Task: estimate the r2SCAN+rVV10 result for a C atom (in C2H5Zn; bonded to 3 H and C) of the adsorbed product of the step N-H* + ZnEt2 → N-ZnEt* + C2H6 on β-Si3N4 (0001) facet functionalized with NH2 at 6.0/nm² and NH at 6.0/nm² (θ = 0.67 nm⁻²) (remark: the product may have lower forms).
Answer: shortest bond length C-H 1.09 Å, longest bond length C-H 1.10 Å, bond length C-C 1.53 Å and height above the adsorbate-free surface's top heavy atom 2.4 Å

Q: What does r2SCAN on r2SCAN+rVV10 geometries give for a Mo atom (bonded to 10 C, and to 3 Mo of the surface) of intact adsorbed Mo(C6H6)2 on Mo(110) (clean surface) (θ = 0.89 nm⁻²) (remark: partly dissociated, with a bond stretched by over 18%; at best metastable, as a reacted form is lower)?
A: The Bader charge of Mo (ground state) is 0.90 e, the Bader charge of Mo (with the core hole, counting its charge) is 0.54 e and the adsorbate's gain of Bader electrons with the core hole (which overstates the charge transfer) is 1.03.

Task: estimate the rev-vdW-DF2 result for the reaction Co(tmeda)Cl2(g) + Si3H8(g) → CoSi2(s) + tmeda(g) + SiCl2(g) + 4 H2(g) (tmeda: tetramethylethylenediamine) (remark: this method missed its lab check, putting depositions too far uphill).
Answer: electronic reaction energy -1.56 eV, reaction free energy with each gas at 1 bar (200 °C) -3.92 eV, reaction free energy with each gas at 1 bar (300 °C) -4.35 eV and reaction free energy with each gas at 1 bar (400 °C) -4.78 eV

Task: estimate the harmonic transition-state theory on RPBE//rev-vdW-DF2 result for the reaction Al(N(CH3)2)2(dmap)* → Al(N(CH3)2)(dmap)* + N(CH3)2* on Al/Ni-terminated NiAl(110) (dmap: 1-dimethylamino-2-propoxide).
Answer: log10 of the forward rate constant in s⁻¹ (200 °C) 5.5, log10 of the forward rate constant in s⁻¹ (300 °C) 6.7, log10 of the forward rate constant in s⁻¹ (400 °C) 7.5, log10 of the backward rate constant in s⁻¹ (300 °C, per site at unit coverages) 5.7 and log10 of the reaction probability per collision from the gas (300 °C) -13.0

Q: What does B2GP-PLYP-D3(BJ)//ωB97X-D3(BJ) give for the gas-phase dissociative ionization e⁻ + AsH2(iPr) → AsH2 + iPr⁺ + 2 e⁻ (remark: not checked against measurements)?
A: The thermochemical threshold energy at 0 K is 9.75 eV.

Task: estimate the r2SCAN+rVV10 result for single Na atom on freestanding pristine monolayer GaS (where the atom settles on the sheet) (remark: this method missed its lab check).
Answer: distance from the sheet's mid-plane 4.17 Å

Q: What does ωB97M-V/C-PCM//B3LYP-D4 give for the aqueous cleavage of the Ga-O bond of Ga(OH)F(H2O)-OGa(OH)2(H2O) (a cluster model of Ga2O3) by H2O2 (keeping its O-O bond) (3 further explicit waters, etchant at 1 mol/L, an alternative to the lowest path found, a path on which the metal first binds the new group) (remark: this method missed its lab check; the metal has fewer neighbors than in many solids, so may react far more easily than its film; the metal may hold too few waters; ωB97M-V's barriers on metals are below measured ones; forms with a further bridge, which can be much lower, were left out)?
A: The Gibbs energy barrier at 25 °C (largest rise from the reactants or any minimum reached first) is 48.9 kJ/mol.

Task: estimate the HSE06 on r2SCAN geometries result for a Zn atom (bonded to 5 O at 2.00 to 2.34 Å) in amorphous In-Ga-Zn-O (In:Ga:Zn = 10:1:1) (pristine, quenched model 3) (remark: such values missed their lab check; a learned potential made the glass).
Answer: quadrupole coupling C_Q of ⁶⁷Zn -8.5 MHz

Task: estimate the CCSD(T)//ωB97X-D3(BJ) result for the gas-phase dissociation SiCpH2 → SiH2 + Cp (remark: not checked against measurements).
Answer: bond dissociation energy at 0 K 2.05 eV

Q: What does r2SCAN+rVV10 give for monoclinic (P21/c) ZrO2 with Zn on 9.38% of the cation sites and compensating vacancies on 4.69% of the O sites (stress-free, one quasi-random Zr29Zn3O61 cell) (remark: not checked against measurements)?
A: The mean optical permittivity is 4.74.

Q: What does HSE06-D3(BJ)//r2SCAN+rVV10 give for the etch reaction LaCl3(s) + THF(g) → LaCl3(THF)(g) of periodic bulk crystal of LaCl3 (space group P63/m) (remark: only r2SCAN+rVV10 has a lab check's verdict)?
A: The overall reaction energy per atom removed is 2.33 eV.

Q: What does ωB97M-V//ωB97X-D3(BJ) give for the gas-phase dissociation Si(iBu)Cl2⁻ → SiCl2⁻ + iBu (remark: not checked against measurements)?
A: The dissociation energy at 0 K is 3.06 eV.

Task: estimate the PBE0-D3(BJ) result for the gas-phase reaction As(NEt2)3 → As(NEt2)2 + NEt2 (remark: not checked against measurements).
Answer: bond dissociation enthalpy at 298 K 217.0 kJ/mol and reaction entropy at 298 K and 1 bar 224 J/(mol K)

Task: estimate the RPBE//rev-vdW-DF2 result for CH3C(C)C(CH)CH3* → CH3C(C)CCH3* + CH* on Ru/Si-terminated RuSi(110) with the CsCl structure.
Answer: activation barrier from the adsorbed reactant 1.24 eV

Task: estimate the PBE0-D3(BJ)//ωB97X-D3(BJ) result for the metathesis reaction InCl3 + AlH(CH3)2 → InHCl2 + Al(CH3)2Cl in the gas phase (remark: not checked against measurements).
Answer: reaction enthalpy at 298 K -85.1 kJ/mol

Q: What does rev-vdW-DF2 give for the reaction CH3CH2C(C)O* + O* → CH3CHC(C)O* + OH* on the Ru(10-15) surface (remark: this method missed its lab check)?
A: The activation barrier from the separately adsorbed reactants is 1.35 eV.

Q: What does r2SCAN+rVV10 give for polar orthorhombic (Pca21) HfO2 with La on 6.25% of the cation sites and compensating vacancies on 1.56% of the O sites ((001) film at +1% biaxial strain, one quasi-random Hf30La2O63 cell)?
A: The volume per cation site is 34.26 Å³, the mean polar displacement of the anions from their fluorite sites is 0.267 Å and the mean in-plane stress (positive if tensile) is 4.2 GPa.

Q: What does transition-state theory on optB88-vdW//r2SCAN+rVV10 give for HfCl4 adsorbed on a full inhibitor layer of aniline (bound by aniline → C6H6N* + ½ H2; 2.0 per nm²), less one molecule per cell, on bare Co(0001) slab (1.47 nm² periodic slab model) (remark: not checked against measurements; with estimated vibrations)?
A: The Arrhenius activation energy of molecular desorption (250 °C) is 2.28 eV, the log10 of the rate constant of molecular desorption in s⁻¹ (150 °C) is -9.6, the log10 of the rate constant of molecular desorption in s⁻¹ (250 °C) is -4.4 and the log10 of the rate constant of molecular desorption in s⁻¹ (350 °C) is -0.9.

Task: estimate the HSE06 (relaxed in HSE06) result for interstitial H in amorphous In-Ga-Zn oxide (In:Ga:Zn = 4:1:1) (mean over sites) (remark: a learned potential made the glass; not checked against measurements; some of its traps are shallow in r2SCAN, and may ionise in a larger cell).
Answer: energy as a hydroxyl beside two trapped electrons less that as a hydride (charge -1) -0.50 eV

Task: estimate the r2SCAN meta-GGA result for an O vacancy in monoclinic HfO2 (O site in a shell of 3 Hf, mean radius 2.08 Å, charge states +1 and 0 with net moments of 1 μB and 0 μB respectively, the 0 state being metastable) (remark: such values missed their lab check).
Answer: relaxation energy (charge +1, from the geometry of charge 0) 1.00 eV, Huang Rhys factor (charge +1, from the geometry of charge 0) 34, effective phonon energy (charge +1, along the +1/0 configuration coordinate) 24 meV, relaxation energy (charge 0, from the geometry of charge +1) 0.92 eV, Huang Rhys factor (charge 0, from the geometry of charge +1) 32 and effective phonon energy (charge 0, along the +1/0 configuration coordinate) 22 meV

Q: What does r2SCAN meta-GGA give for an O atom (bonded to 2 In and 1 Ga; 3.77 Å from the defect) at interstitial H (charge -1; as a hydroxyl; nearest metals Ga at 2.4 Å, In at 2.5 Å, In at 2.6 Å, Zn at 2.7 Å and In at 3.0 Å) in amorphous In-Ga-Zn-O (In:Ga:Zn = 2:1:1) (remark: not checked against measurements; a learned potential made the glass; it may ionize in a larger cell; metals trap two of the electrons, and in HSE06 such forms are almost never as stable as charge +1; without the cell's charged background, about 0.2 eV higher per unit of positive charge; with the core hole its sign may differ)?
A: The initial-state O 1s binding-energy shift (relative to its element's mean in the defect-free film) is -0.27 eV and the initial-state O 1s binding-energy shift (relative to the same atom without the defect) is -0.11 eV.

Task: estimate the r2SCAN with semicore states result for an O atom (bonded to 2 In and 1 Zn at 1.96 to 2.21 Å) in amorphous In-Ga-Zn oxide (In:Ga:Zn = 2:1:3) (defect-free, quenched sample 1) (remark: such values missed their lab check; a learned potential made the glass).
Answer: quadrupole coupling C_Q of ¹⁷O 4.96 MHz

Q: What does harmonic transition-state theory on RPBE//rev-vdW-DF2 give for the reaction Ni(acac)* + H* → Ni* + Hacac* on Ni(111) (Hacac: acetylacetone (enol), acac: acetylacetonate) (remark: the saddle is only one stage's, and another may be higher; DFT didn't follow the whole path)?
A: The log10 of the forward rate constant in s⁻¹ (200 °C, per site at unit coverages) is -12.0, the log10 of the forward rate constant in s⁻¹ (300 °C, per site at unit coverages) is -7.9, the log10 of the forward rate constant in s⁻¹ (400 °C, per site at unit coverages) is -5.0 and the log10 of the backward rate constant in s⁻¹ (300 °C, per site at unit coverages) is 8.0.

Q: What does r2SCAN+rVV10 give for the reaction PH3(g) → PH2* + H* (dissociative adsorption) at two neighbouring atoms of a step's edge (bare Si and bare Si) on otherwise H-covered 4H-SiC(000-1) with bilayer steps (2.62 nm² cell)?
A: The Bader charge of the reacting P atom at the transition state is 1.31 e and the Bader charge of the reacting H atom at the transition state is -0.43 e.

Q: What does PBEsol ΔSCF on r2SCAN+rVV10 geometries give for a C atom (in C7H6O; bonded to H, O and C, and to C of the surface) of reacted benzaldehyde (turned into C8H9O (with CH3 from the slab, on Si)) on α-cristobalite SiO2 (101) with a trimethylsiloxy grafting density of 2.4 nm⁻² and a surface OH density of 2.4 nm⁻² (θ = 0.61 nm⁻²) (remark: its lab check passed, but had no case like this; one of several forms of this termination; other products may be lower)?
A: The core-level C 1s binding energy (from the vacuum level of the adsorbate-free surface, calibrated to one measured line) is 291.33 eV.

Task: estimate the r2SCAN+rVV10 result for an R-type BN bilayer whose stacking order changes from Ab Bc to Ab Ca as one layer slides over the other (ε_biaxial = -4%, registry given bottom first, anions in caps) (remark: not checked against measurements).
Answer: peak interlayer shear stress 276 MPa, 2D elastic constant C11 of one layer 390.6 N/m and 2D elastic constant C12 of one layer 124.5 N/m

Q: What does BEEF-vdW on rescaled rev-vdW-DF2 geometries give for substitutional Hf on one Si site 3.0 Å below the Si-terminated NiSi2(111) surface (remark: the same calculation in rev-vdW-DF2 missed its lab check on pure metals)?
A: The substitution energy (Hf taken from solid Hf, Si returned to solid Si) is -0.23 eV and the segregation energy (from the like site 4.6 Å deep, negative if this site is favored) is -0.33 eV.

Task: estimate the r2SCAN on r2SCAN+rVV10 geometries result for Mg-for-Al substitution at the (10-10) 180° domain wall of wurtzite-structure AlN (zigzag-type IDB*, defect charge state -1, defect coverage of one per 93 Å² of wall, planar wall displacement) (remark: not checked against measurements).
Answer: barrier for the same area of wall without the defect 3.110 eV

Task: estimate the r2SCAN+rVV10 result for a top Sn atom (originally bonded to 6 F) carrying 2 CH3 (the surface has 2 F fewer) on SnF4 (001) (in-plane supercell area: 1.65 nm2) (remark: a state may be metastable).
Answer: Bader charge of the Sn atom 2.36 e, total Bader charge of the ligands -0.45 e, outward displacement of the Sn atom 0.28 Å, length of the Sn atom's shortest bond to the surface 2.04 Å and number of the Sn atom's remaining bonds to the surface 3

Q: What does rev-vdW-DF2 give for the reaction CCHCHCC* → CHCC* + CHC* on Al/Co-terminated CoAl(110)?
A: The C-C distance in the transition state (breaking bond) is 2.17 Å, the magnitude of the transition state's imaginary frequency (rigid slab) is 299 cm-1, the net Bader charge on the adsorbate in the transition state is -2.40 e and the zero-point correction to the forward barrier is -0.10 eV.

Task: estimate the scalar-relativistic PBE0 result for an isolated pair of neutral Ar and Te atoms (lowest electronic state found, classical scattering by the repulsive part of the potential, by centre-of-mass energy) (remark: not checked against measurements).
Answer: momentum-transfer cross section (at 100 eV) 4.77 Å², momentum-transfer cross section (at 300 eV) 2.83 Å², momentum-transfer cross section (at 1000 eV) 1.42 Å² and momentum-transfer cross section (at 3000 eV) 0.687 Å²

Q: What does ωB97M-V/C-PCM//B3LYP-D4 give for the aqueous cleavage of the Ge-O bond of GeF3-OSiH3 (a cluster model of SiGe's oxide) by H2O2 (keeping its O-O bond) (3 further explicit waters, etchant at 1 mol/L, associative path) (remark: this method missed its lab check; the change with temperature is unreliable)?
A: The log10 of the Eyring rate per bond in s⁻¹ (80 °C, 1 mol/L of etchant) is 5.4.